{"formula": "monoclinic barium titanium oxide", "sg": "#6", "case": "(001)-plane biaxial strain: +1.5%", "xc": "PBEsol", "remark": "doubtful", "lattice constant a [Å]": 4.028, "lattice constant c [Å]": 3.997, "average distance from each atom to its closest neighbor [Å]": 2.106, "min. O–1NN distance [Å]": 1.851, "longest O bond length in the first coordination shell [Å]": 2.021}
{"formula": "cubic InAlO₃", "sg": "#221", "case": "pressurized to 9 GPa", "xc": "PBE", "lattice constant a [Å]": 3.656, "volumetric mass density [g/cm^3]": 6.448, "average distance from each atom to its closest neighbor [Å]": 1.980, "min. In–1NN distance [Å]": 2.585, "longest In bond length in the first coordination shell [Å]": 2.585, "relative change in volume ΔV/V_0 [%]": -4.449}